DFT results

[MACE-MPA-0 (machine-learned potential)] Ru2Co2Ni in P2/m: arithmetic mean of the Voigt and Reuss shear moduli = 129.4 GPa, E_VRH = 327.9 GPa, highest zone-center phonon frequency of the computed cell = 253.8 1/cm, excess enthalpy over a mechanical mixture of R-3m Ru2Co3 and R-3m Ru2Ni3 = 0.669 meV/atom, Hill-averaged Poisson ratio = 0.267, longitudinal wave velocity of the polycrystalline aggregate = 6.342 km s⁻¹
[DFT (r2SCAN)] KNaTl2I4 in P2/m, -3% uniaxial strain along [100] (remark: without LO-TO splitting): highest phonon wavenumber at q = 0 (without LO–TO splitting) = 129 1/cm
[DFT (r2SCAN)] NaAgHgSiSeTe3 in P1: B_0 = 24 GPa
[DFT (PBEsol)] ordered ZnTe0.5Se0.5 in Cm, +1.6% biaxial strain in the (001) plane (remark: doubtful): ε_∞ (isotropic average) = 6.908, zero-frequency electronic refractive index (directional average) = 2.628
[DFT (r2SCAN)] AgZrZnSn in Pmmm: EPC constant λ = 0.281, electron mean free path λ (300 K) = 11.29 nm
[DFT (PBEsol)] GaBNSb in Cm: DOS within ~0.4 eV of E_F = 0.159 states/eV per atom
[r²SCAN0] CsBeP in P-6m2: calculated band gap = 2.31 eV
[MACE-MPA-0+D3(BJ) (machine-learned potential)] Zn5OSe4 in I-4m2: B_0 = 71 GPa
[DFT (PBEsol)] AgHg2InSe3S in Cm: volume per atom = 27.1 Å³ per atom
[DFT (r2SCAN)] ordered Hf0.5Zr0.5RuSb in P-4m2, +1.2% uniaxial strain along [110]: a-axis lattice constant = 4.471 Å, unit-cell parameter c = 6.280 Å, mass per unit volume = 9.466 g/cc, average nearest-neighbor distance = 2.729 Å, shortest Hf nearest-neighbour distance = 2.724 Å, maximum first-shell bond length around hafnium = 2.724 Å
[SCAN+rVV10] WCo3In2 in P4/mmm: DOS within ~0.2 eV of E_F = 0.808 states/eV per atom
[PET-OMat-S (machine-learned potential)] ilmenite-type nickel titanium trioxide, +3% uniaxial strain along [1-100] (remark: not the ground state): wavenumber of the lowest-lying optical phonon at the Brillouin zone centre (negative if imaginary) = 177.2 1/cm
[DFT (PBEsol)] Ag4ZnCuAl2 in Cmmm, on the lattice of Pd4ZnCuAl2: average nearest-neighbor distance = 2.625 Å, average distance from the Ag site to its 12 nearest neighbors = 2.694 Å
[hybrid DFT (HSE06)] Ca2AgCuS4 in C2/m: E_f = -1.13 eV/atom
[DFT (PBEsol)] Au3AgCu2 in P4/mmm, on the lattice of Pd3AgCu2: DOS within ~0.2 eV of E_F = 0.258 states/eV per atom, direction-averaged ω_p = 8.808 eV, Drude plasma frequency for light polarized in the basal plane = 9.177 eV, ρ × λ (directional average) = 7.903 10⁻¹⁶ Ω m², in-plane ρλ product = 7.216 10⁻¹⁶ Ω m², ρ_0 × λ (∥ c) = 9.761 10⁻¹⁶ Ω m²
[DFT (r2SCAN)] PtPd3 in P-6m2, on the lattice of PtAu3: average nearest-neighbor distance = 2.847 Å, average distance from the Pd site to its 12 nearest neighbors = 2.884 Å
[DFT (r2SCAN)] RbLi2ScAs2 in P-3m1 (remark: doubtful): effective mass of electrons = 1.01 m_e
[DFT (r2SCAN)] TlPbGaH6 in P3m1: effective mass of electrons = 0.48 m_e
[SevenNet-l3i5+D3(BJ) (machine-learned potential)] ordered Ga0.25In0.75P0.25As0.75 in Pmm2: volume per atom = 26.3 Å³ per atom
[rev-vdW-DF2] SnPb2ZnSeTe3 in Pm (remark: doubtful: the pseudopotential, basis or grid may have caused an error): highest zone-center phonon frequency of the computed cell = 151.1 1/cm
[r²SCAN+SOC] Ru2IrCuAl2 in F222: DOS within ~0.2 eV of E_F = 0.806 states/eV per atom
[DFT (PBEsol)] Zn2ScPd2 in C2/m: E_f = -0.63 eV/atom
[DFT (r2SCAN)] Ni2AgIn in P4/mmm: mass per unit volume = 9.874 g/cc, average nearest-neighbor distance = 2.676 Å, a-axis lattice constant = 4.028 Å, unit-cell parameter c = 3.525 Å, average distance from the Ag site to its 12 nearest neighbors = 2.734 Å
[hybrid DFT (HSE06)] MgZn2Se2Te in Imm2: wavenumber of the lowest-lying optical phonon at the Brillouin zone centre (negative if imaginary) = 58.40 1/cm